Simulation summary

Calculations on CuInHf2O6 (R3, no. 146) with MACE-MPA-0 (machine-learned potential) yield a C44 of 39.89 GPa, a ν (Hill average) of 0.342, a longitudinal sound velocity vl (polycrystalline) of 5.015 km s⁻¹, a transverse sound velocity vt of the polycrystalline aggregate of 2.456 km s⁻¹ and a θD from elastic constants of 351.3 K.

With PET-OMat-S (machine-learned potential), we obtain for Ni5In2Sn (I4/mmm, no. 139) a C44 of 79.93 GPa and a ν (Hill average) of 0.390.

With PBEsol, we obtain for Ba2RuCoO6 (Fm-3m, no. 225) a C44 of 94.61 GPa, a largest local spin magnetic moment μ_spin of 2.708 μ_B, a ν (Hill average) of 0.302, a longitudinal sound velocity vl (polycrystalline) of 5.980 km s⁻¹, a transverse sound velocity vt of the polycrystalline aggregate of 3.183 km s⁻¹ and a θD from elastic constants of 456.9 K.

Calculations on ordered Sc0.6Ga0.4N (I-4m2, no. 119) with SevenNet-l3i5 (machine-learned potential) yield a C44 of 69.18 GPa, a ν (Hill average) of 0.340, a longitudinal sound velocity vl (polycrystalline) of 7.396 km s⁻¹, a transverse sound velocity vt of the polycrystalline aggregate of 3.646 km s⁻¹ and a θD from elastic constants of 511.4 K.

Calculations on ordered HgS0.5Se0.25Te0.25 (I-42m, no. 121) with PET-MAD-S 1.6 (machine-learned potential) yield a C44 of 19.58 GPa, a ν (Hill average) of 0.375, a longitudinal sound velocity vl (polycrystalline) of 2.937 km s⁻¹, a transverse sound velocity vt of the polycrystalline aggregate of 1.315 km s⁻¹ and a θD from elastic constants of 143.3 K.

Calculations on Fe5Ga4Si (P4/mmm) with PET-OMat-S (machine-learned potential) yield a C44 of 103.0 GPa, a ν (Hill average) of 0.326, a longitudinal sound velocity vl (polycrystalline) of 5.681 km s⁻¹, a transverse sound velocity vt of the polycrystalline aggregate of 2.886 km s⁻¹ and a θD from elastic constants of 423.1 K.

With MACE-MPA-0 (machine-learned potential), we obtain for GaAl6P7 (R3m, no. 160) a C44 of 38.05 GPa, a ν (Hill average) of 0.297, a calculated Vickers hardness (empirical relation) of 6.602 GPa, a longitudinal sound velocity vl (polycrystalline) of 7.687 km s⁻¹, a transverse sound velocity vt of the polycrystalline aggregate of 4.127 km s⁻¹ and a θD from elastic constants of 499.5 K.

Calculations on Ag4CoAl5 (P4/mmm, no. 123) with MACE-MPA-0 (machine-learned potential) yield a C44 of 15.73 GPa, a ν (Hill average) of 0.382, a longitudinal sound velocity vl (polycrystalline) of 4.323 km s⁻¹, a transverse sound velocity vt of the polycrystalline aggregate of 1.892 km s⁻¹ and a θD from elastic constants of 254.8 K.